Relaxed structures from a DFT study of interstitial Na at the perfect screw dislocation in ZnTe (F-43m)

They can include metastable forms and reference structures, such as a clean host or a free molecule. Learned potentials proposed many of the starting structures, and made any amorphous part.

The host after the guest has left (288 Te and 288 Zn atoms), relaxed in r2SCAN:
576
Lattice="22.9788 -21.1906 2.1604 22.2197 21.1906 -2.162 0 0 17.2967" pbc="T T T"
Zn 32.445 11.066 -0.985
Te 14.893 10.07 -0.888
Zn 29.909 7.596 -0.768
Te 29.926 10.23 -0.779
Zn 17.404 10.927 -0.713
Te 17.411 13.56 -0.72
Zn 27.394 14.598 -0.66
Te 19.931 6.557 -0.573
Te 27.429 6.676 -0.58
Te 22.414 10.126 -0.609
Zn 24.901 11.044 -0.627
Te 24.904 13.69 -0.582
Zn 19.889 14.495 -0.588
Zn 22.413 7.48 -0.534
Te 19.88 17.135 -0.451
Zn 19.952 3.913 -0.383
Zn 27.422 4.04 -0.413
Zn 22.346 18.065 -0.395
Te 22.251 20.706 -0.098
Zn 25.076 0.459 0.019
Te 29.992 -0.43 0.101
Zn 17.656 0.362 0.053
Te 15.213 -0.566 0.151
Zn 22.72 -3.126 0.334
Te 6.101 3.149 0.347
Te 27.76 -3.953 0.438
Zn 30.271 -3.096 0.536
Zn 15.241 -3.181 0.565
Zn 38.756 3.822 0.562
Zn 8.551 4.094 0.643
Te 32.833 -7.497 0.848
Te 8.591 6.716 0.764
Zn 35.846 0.348 0.856
Te 36.203 3.008 0.933
Zn 12.752 -6.67 0.98
Te 12.75 -4.04 0.979
Zn 33.73 7.495 1.045
Te 11.117 10.136 1.015
Zn 35.36 -6.682 1.133
Te 35.384 -4.051 1.091
Zn 11.125 7.487 1.123
Te 33.714 10.146 1.127
Zn 13.637 10.969 1.242
Te 10.226 -7.479 1.271
Zn 37.909 -3.192 1.417
Te 13.685 2.936 1.408
Zn 31.133 4.115 1.44
Te 16.162 6.518 1.439
Te 31.188 6.731 1.363
Zn 28.661 11.099 1.404
Zn 16.159 14.436 1.43
Te 18.661 10.062 1.472
Te 26.17 10.186 1.527
Zn 21.148 10.984 1.55
Te 28.672 13.743 1.474
Zn 7.667 -3.084 1.553
Zn 16.171 3.858 1.63
Te 23.683 6.617 1.64
Zn 18.658 7.416 1.566
Zn 26.162 7.543 1.582
Te 21.15 13.629 1.575
Zn 23.634 14.548 1.595
Te 5.157 -3.942 1.665
Te 23.614 17.195 1.746
Te 21.234 3.038 1.816
Te 28.693 3.155 1.759
Zn 23.699 3.974 1.819
Te 7.423 -0.416 1.972
Zn 40.211 0.316 2.034
Te 37.844 -0.706 2.092
Zn 2.478 0.46 2.076
Te 18.914 -0.527 2.24
Te 26.321 -0.441 2.223
Zn 13.82 0.307 2.208
Zn 21.367 0.405 2.176
Zn 28.744 0.542 2.205
Zn 9.685 0.689 2.449
Te 21.599 -18.157 2.487
Zn 24.068 -17.222 2.465
Te 23.991 -3.999 2.521
Zn 18.977 -3.168 2.536
Zn 4.829 4.032 2.524
Te 24.057 -14.575 2.646
Zn 26.475 -3.087 2.558
Zn 19.02 -13.779 2.732
Zn 26.541 -13.655 2.701
Zn 21.521 -10.211 2.731
Te 21.525 -7.56 2.698
Zn 24.013 -6.648 2.679
Te 16.502 -4.077 2.718
Te 40.045 2.949 2.654
Te 19.029 -11.124 2.814
Te 26.553 -11.007 2.754
Te 29.064 -7.451 2.802
Zn 16.512 -6.715 2.834
Te 31.609 -3.904 2.77
Te 9.864 3.249 2.834
Te 16.523 -14.692 2.878
Zn 29.049 -10.101 2.881
Zn 31.581 -6.574 2.961
Zn 14.013 -10.215 3.051
Te 14.011 -7.573 3.106
Zn 34.998 3.99 3.137
Zn 11.508 -3.092 3.173
Zn 34.162 -3.113 3.213
Te 34.377 -0.456 3.208
Te 34.974 6.628 3.189
Te 36.618 -7.583 3.33
Te 12.392 6.572 3.342
Zn 32.448 11.057 3.326
Te 11.648 -0.5 3.442
Te 14.895 10.071 3.438
Zn 8.963 -6.571 3.476
Zn 12.438 3.921 3.457
Zn 29.913 7.592 3.546
Te 29.929 10.226 3.54
Te 39.143 -4.139 3.624
Te 8.978 -3.916 3.643
Te 32.421 3.284 3.592
Zn 14.908 7.424 3.561
Zn 17.402 10.938 3.616
Te 17.406 13.575 3.614
Te 27.431 6.677 3.742
Te 22.417 10.124 3.716
Zn 24.903 11.043 3.698
Te 24.906 13.689 3.742
Zn 19.887 14.5 3.738
Zn 27.396 14.597 3.664
Zn 32.231 0.726 3.834
Te 19.933 6.555 3.753
Zn 22.416 7.479 3.791
Zn 41.586 -3.178 3.882
Zn 3.873 -3.079 3.868
Te 17.479 2.987 3.858
Zn 19.954 3.911 3.943
Zn 27.422 4.041 3.906
Te 19.871 17.143 3.877
Zn 22.341 18.066 3.932
Te 24.967 3.094 4.004
Te 41.516 -0.539 4.176
Te 3.736 -0.435 4.2
Zn 6.168 0.535 4.191
Te 22.246 20.708 4.225
Zn 43.958 0.395 4.255
Zn 25.068 0.46 4.347
Te 22.619 -0.485 4.371
Te 30.018 -0.42 4.415
Zn 17.657 0.362 4.378
Te 15.214 -0.567 4.475
Te 25.345 -18.096 4.6
Zn 20.299 -17.296 4.691
Te 20.243 -4.044 4.711
Zn 22.72 -3.127 4.658
Te 6.103 3.15 4.67
Zn 22.781 -13.719 4.819
Te 27.768 -3.947 4.76
Te 20.295 -14.641 4.868
Te 27.809 -14.519 4.864
Te 22.79 -11.068 4.888
Zn 25.28 -10.154 4.908
Te 25.287 -7.504 4.855
Zn 20.263 -6.69 4.858
Zn 27.783 -6.603 4.935
Zn 15.241 -3.181 4.889
Zn 30.281 -3.095 4.857
Zn 38.755 3.84 4.891
Zn 17.776 -10.237 4.993
Te 17.774 -7.592 4.985
Zn 8.552 4.096 4.966
Zn 15.285 -13.76 5.079
Zn 30.295 -13.615 5.062
Te 30.311 -10.975 5.068
Te 8.593 6.718 5.088
Te 15.273 -11.111 5.181
Te 32.834 -7.494 5.172
Zn 35.925 0.39 5.178
Zn 32.831 -10.147 5.293
Zn 12.752 -6.671 5.302
Te 12.75 -4.041 5.303
Te 36.197 3.043 5.259
Te 11.119 10.14 5.339
Te 35.384 -4.04 5.41
Zn 11.127 7.49 5.447
Zn 33.714 7.535 5.39
Zn 35.358 -6.676 5.453
Te 33.71 10.175 5.458
Te 10.228 -7.485 5.589
Zn 13.638 10.975 5.565
Zn 37.915 -3.18 5.732
Te 13.685 2.937 5.732
Te 31.182 6.744 5.691
Zn 28.665 11.097 5.726
Zn 31.116 4.13 5.779
Te 16.163 6.519 5.764
Te 18.663 10.062 5.794
Te 28.674 13.741 5.797
Zn 16.154 14.465 5.763
Zn 7.668 -3.084 5.877
Zn 18.659 7.416 5.889
Zn 26.166 7.542 5.907
Te 26.174 10.185 5.851
Zn 21.149 10.984 5.873
Te 21.152 13.63 5.897
Zn 23.636 14.548 5.919
Te 5.159 -3.943 5.989
Zn 16.171 3.858 5.955
Te 23.687 6.616 5.965
Te 21.237 3.039 6.141
Te 28.686 3.155 6.084
Zn 23.704 3.974 6.145
Te 23.616 17.195 6.068
Te 7.424 -0.416 6.297
Zn 40.22 0.317 6.353
Zn 2.475 0.46 6.4
Te 37.854 -0.706 6.462
Te 26.329 -0.44 6.543
Zn 13.82 0.307 6.532
Zn 21.368 0.406 6.505
Zn 28.754 0.541 6.524
Te 18.915 -0.526 6.566
Te 21.597 -18.158 6.81
Zn 24.067 -17.222 6.788
Te 23.995 -3.997 6.844
Zn 9.686 0.69 6.773
Zn 4.831 4.033 6.847
Zn 18.979 -3.166 6.861
Zn 26.479 -3.085 6.881
Te 24.055 -14.575 6.969
Zn 26.54 -13.655 7.025
Te 21.527 -7.558 7.022
Zn 24.015 -6.647 7.002
Te 16.504 -4.075 7.042
Te 40.047 2.949 6.973
Zn 19.024 -13.775 7.055
Te 19.031 -11.12 7.138
Te 26.552 -11.007 7.078
Zn 21.523 -10.208 7.055
Te 29.064 -7.45 7.126
Te 31.606 -3.908 7.096
Te 16.525 -14.68 7.203
Zn 29.049 -10.101 7.205
Zn 16.514 -6.712 7.158
Te 9.864 3.25 7.159
Zn 31.581 -6.578 7.287
Zn 14.017 -10.209 7.376
Te 14.013 -7.568 7.43
Zn 11.509 -3.092 7.496
Zn 34.15 -3.103 7.527
Te 34.341 -0.445 7.463
Zn 34.982 4.009 7.465
Te 34.969 6.643 7.516
Te 36.62 -7.574 7.651
Te 12.392 6.574 7.666
Zn 32.445 11.07 7.661
Zn 8.966 -6.574 7.796
Te 11.648 -0.5 7.765
Zn 12.438 3.921 7.781
Te 14.894 10.075 7.762
Te 32.412 3.292 7.921
Zn 14.908 7.427 7.885
Zn 29.912 7.598 7.879
Te 29.928 10.231 7.869
Zn 17.403 10.935 7.936
Te 17.409 13.573 7.93
Te 39.12 -4.101 7.981
Te 8.979 -3.918 7.965
Te 22.418 10.124 8.04
Zn 24.905 11.043 8.021
Zn 27.399 14.596 7.987
Zn 32.205 0.734 8.132
Te 19.934 6.555 8.075
Te 27.433 6.676 8.069
Zn 22.417 7.479 8.115
Te 24.908 13.689 8.066
Zn 19.891 14.497 8.061
Zn 41.58 -3.175 8.214
Zn 3.875 -3.079 8.191
Te 17.479 2.987 8.181
Zn 27.428 4.04 8.239
Te 19.879 17.14 8.195
Te 24.972 3.094 8.332
Zn 19.955 3.912 8.266
Zn 22.348 18.067 8.254
Te 41.519 -0.529 8.507
Te 3.734 -0.434 8.523
Zn 6.167 0.535 8.515
Zn 43.966 0.399 8.582
Te 22.248 20.708 8.551
Te 22.629 -0.482 8.696
Te 30.011 -0.424 8.741
Zn 17.657 0.363 8.702
Zn 25.081 0.46 8.675
Te 15.214 -0.565 8.799
Te 25.347 -18.095 8.922
Zn 20.302 -17.292 9.013
Te 20.246 -4.042 9.035
Zn 22.724 -3.124 8.983
Te 6.102 3.15 8.995
Zn 22.783 -13.717 9.143
Te 27.767 -3.948 9.084
Te 20.295 -14.638 9.192
Te 27.81 -14.518 9.187
Te 22.79 -11.067 9.212
Zn 25.281 -10.154 9.232
Te 25.287 -7.503 9.179
Zn 20.265 -6.687 9.182
Zn 15.241 -3.179 9.213
Zn 30.28 -3.098 9.184
Zn 38.754 3.83 9.207
Zn 17.778 -10.234 9.318
Te 17.776 -7.589 9.309
Zn 27.782 -6.603 9.26
Zn 8.551 4.096 9.291
Zn 15.284 -13.753 9.407
Zn 30.297 -13.613 9.385
Te 30.313 -10.973 9.392
Te 8.593 6.718 9.412
Te 15.274 -11.105 9.506
Te 32.837 -7.489 9.498
Zn 35.702 0.432 9.538
Zn 32.833 -10.143 9.617
Zn 12.754 -6.668 9.627
Te 12.75 -4.038 9.627
Te 36.178 3.057 9.577
Te 35.374 -4.029 9.732
Zn 33.717 7.536 9.725
Te 11.118 10.14 9.663
Zn 35.364 -6.674 9.775
Zn 11.126 7.49 9.771
Te 33.711 10.178 9.787
Te 10.227 -7.476 9.917
Zn 13.636 10.978 9.889
Te 31.185 6.746 10.021
Zn 37.88 -3.173 10.127
Te 13.685 2.937 10.056
Zn 31.128 4.131 10.125
Te 16.162 6.519 10.087
Te 18.664 10.061 10.114
Zn 28.664 11.099 10.055
Te 28.674 13.743 10.123
Zn 16.149 14.455 10.07
Zn 7.67 -3.085 10.2
Zn 18.659 7.415 10.212
Zn 26.165 7.543 10.232
Te 26.173 10.186 10.176
Zn 21.15 10.983 10.196
Te 21.154 13.629 10.22
Zn 23.637 14.548 10.241
Te 5.16 -3.943 10.312
Zn 16.171 3.859 10.278
Te 23.686 6.617 10.289
Te 28.697 3.156 10.416
Te 23.618 17.195 10.391
Te 21.236 3.039 10.464
Zn 23.703 3.975 10.469
Te 7.425 -0.417 10.62
Te 37.85 -0.566 10.659
Zn 40.293 0.387 10.697
Zn 2.477 0.461 10.724
Zn 21.369 0.406 10.826
Te 18.916 -0.525 10.889
Te 26.344 -0.436 10.873
Zn 13.82 0.308 10.856
Zn 28.775 0.543 10.866
Te 21.605 -18.153 11.129
Zn 24.075 -17.219 11.109
Zn 9.686 0.689 11.097
Te 23.998 -3.995 11.169
Zn 18.98 -3.166 11.184
Zn 26.483 -3.082 11.208
Zn 4.83 4.032 11.172
Te 24.059 -14.573 11.292
Zn 26.543 -13.654 11.348
Te 21.528 -7.556 11.346
Zn 24.017 -6.645 11.327
Te 40.068 2.991 11.298
Zn 19.022 -13.775 11.379
Te 26.553 -11.007 11.402
Zn 21.523 -10.208 11.379
Te 16.505 -4.074 11.366
Te 31.595 -3.914 11.425
Te 16.521 -14.685 11.526
Te 19.031 -11.12 11.462
Zn 29.049 -10.103 11.53
Te 29.062 -7.452 11.451
Zn 16.516 -6.711 11.482
Te 9.863 3.25 11.482
Zn 31.578 -6.583 11.615
Zn 14.017 -10.205 11.702
Te 14.013 -7.565 11.755
Zn 11.509 -3.091 11.822
Te 34.343 -0.483 11.81
Zn 35.036 4.021 11.82
Te 34.98 6.651 11.848
Zn 34.14 -3.139 11.866
Te 36.612 -7.569 11.978
Te 12.391 6.573 11.989
Zn 32.446 11.066 11.99
Zn 8.965 -6.571 12.126
Te 11.648 -0.499 12.09
Zn 12.437 3.921 12.105
Te 14.893 10.073 12.083
Zn 14.907 7.426 12.208
Zn 29.911 7.596 12.208
Te 29.927 10.23 12.195
Te 17.407 13.572 12.243
Te 39.131 -4.107 12.29
Te 8.979 -3.916 12.291
Te 32.448 3.313 12.26
Zn 17.402 10.935 12.255
Zn 24.903 11.043 12.345
Zn 27.397 14.597 12.312
Te 19.933 6.555 12.399
Te 27.431 6.678 12.394
Zn 22.415 7.479 12.439
Te 22.417 10.124 12.364
Te 24.906 13.689 12.39
Zn 19.888 14.5 12.381
Zn 41.593 -3.17 12.525
Zn 3.877 -3.079 12.514
Zn 32.271 0.766 12.545
Te 17.479 2.987 12.505
Te 19.876 17.142 12.516
Zn 19.954 3.911 12.59
Zn 27.424 4.042 12.562
Zn 22.346 18.066 12.576
Te 24.969 3.094 12.654
Te 41.515 -0.535 12.839
Te 3.736 -0.435 12.846
Zn 6.168 0.535 12.838
Zn 43.961 0.402 12.905
Te 22.249 20.708 12.871
Te 22.625 -0.483 13.018
Zn 36.651 0.232 13.005
Zn 17.657 0.363 13.026
Zn 25.076 0.46 12.993
Te 15.214 -0.566 13.123
Te 30.054 -0.411 13.075
Te 25.345 -18.095 13.248
Zn 20.327 -17.275 13.332
Zn 22.723 -3.124 13.306
Te 6.101 3.149 13.319
Te 20.246 -4.041 13.359
Te 27.773 -3.941 13.41
Te 20.304 -14.626 13.515
Te 27.809 -14.519 13.512
Zn 22.791 -13.71 13.467
Te 22.794 -11.061 13.537
Te 25.29 -7.499 13.504
Zn 20.266 -6.686 13.506
Zn 15.241 -3.18 13.537
Zn 30.288 -3.092 13.524
Zn 38.746 3.859 13.548
Zn 17.78 -10.232 13.642
Zn 25.284 -10.149 13.556
Te 17.777 -7.588 13.633
Zn 27.786 -6.598 13.586
Zn 8.551 4.094 13.615
Zn 15.292 -13.749 13.734
Zn 30.296 -13.615 13.71
Te 30.311 -10.976 13.716
Te 8.591 6.716 13.737
Te 15.278 -11.102 13.83
Te 32.833 -7.495 13.823
Te 36.277 2.907 13.807
Zn 32.831 -10.147 13.943
Zn 12.753 -6.669 13.953
Te 12.75 -4.039 13.952
Te 11.116 10.136 13.988
Zn 35.354 -6.658 14.105
Te 35.368 -4.025 14.078
Zn 11.125 7.487 14.096
Zn 33.72 7.526 14.058
Te 33.712 10.168 14.115
Te 10.227 -7.478 14.244
Zn 13.635 10.972 14.212
Te 31.183 6.741 14.348
Zn 37.91 -3.177 14.427
Te 13.684 2.936 14.38
Te 16.161 6.519 14.41
Te 18.661 10.061 14.437
Zn 28.662 11.099 14.379
Te 28.672 13.743 14.448
Zn 16.156 14.429 14.4
Zn 7.668 -3.084 14.525
Zn 31.127 4.123 14.453
Zn 18.658 7.416 14.535
Te 26.171 10.186 14.501
Zn 21.147 10.984 14.52
Te 21.15 13.63 14.543
Te 5.16 -3.943 14.637
Zn 16.17 3.858 14.602
Te 23.684 6.617 14.614
Zn 26.163 7.543 14.556
Zn 23.634 14.548 14.565
Te 28.69 3.155 14.736
Te 23.616 17.195 14.715
Te 21.235 3.039 14.789
Zn 23.701 3.975 14.792
Te 7.424 -0.417 14.944
Zn 40.209 0.285 15.038
Zn 2.477 0.461 15.047
Te 37.814 -0.679 15.088
Zn 21.368 0.406 15.15
Te 18.915 -0.526 15.213
Te 26.334 -0.439 15.189
Zn 13.82 0.307 15.18
Zn 28.763 0.54 15.175
Zn 24.07 -17.221 15.437
Zn 9.686 0.689 15.422
Te 21.599 -18.153 15.459
Te 23.994 -3.996 15.492
Zn 18.979 -3.167 15.509
Zn 26.478 -3.085 15.531
Zn 4.829 4.031 15.496
Te 24.057 -14.574 15.617
Te 40.048 2.942 15.621
Zn 19.035 -13.767 15.707
Zn 26.541 -13.655 15.673
Te 26.552 -11.008 15.726
Zn 21.526 -10.205 15.705
Te 21.528 -7.555 15.67
Zn 24.016 -6.645 15.651
Te 16.504 -4.076 15.69
Te 19.035 -11.114 15.787
Te 29.062 -7.453 15.776
Zn 16.515 -6.713 15.807
Te 31.604 -3.911 15.752
Te 9.863 3.249 15.807
Te 16.539 -14.668 15.852
Zn 29.047 -10.103 15.854
Zn 31.577 -6.576 15.937
Zn 14.017 -10.211 16.028
Te 14.013 -7.569 16.08
Zn 11.508 -3.091 16.146
Te 34.358 -0.456 16.149
Zn 35.033 3.882 16.064
Te 34.986 6.555 16.139
Zn 34.141 -3.067 16.223
Te 36.614 -7.579 16.298
Te 12.391 6.571 16.314
Te 11.648 -0.499 16.415
Zn 12.437 3.92 16.43
Zn 8.964 -6.572 16.45
Zn 14.907 7.423 16.532
Te 39.146 -4.145 16.604
Te 8.978 -3.916 16.616
Te 32.434 3.24 16.563
Zn 3.875 -3.079 16.838
Te 17.478 2.987 16.829
Zn 41.589 -3.18 16.858
Zn 32.238 0.669 16.864
Te 24.967 3.093 16.977
Te 41.53 -0.543 17.163
Te 3.735 -0.434 17.171
Zn 43.968 0.397 17.23
Zn 6.167 0.535 17.163
Te 22.624 -0.484 17.341
Te 25.345 -18.096 17.573
Zn 20.296 -17.297 17.666
Te 20.243 -4.044 17.683
Te 20.298 -14.641 17.843
Te 27.808 -14.52 17.837
Zn 22.783 -13.719 17.793
Te 25.285 -7.506 17.829
Zn 20.262 -6.69 17.831
Te 22.79 -11.069 17.862
Zn 25.28 -10.156 17.881
Zn 27.779 -6.607 17.909
Zn 30.295 -13.616 18.034
Te 30.31 -10.977 18.04
Zn 17.773 -10.241 17.967
Te 17.774 -7.595 17.957
Zn 15.279 -13.77 18.053
Te 15.27 -11.119 18.155
Zn 32.829 -10.148 18.266
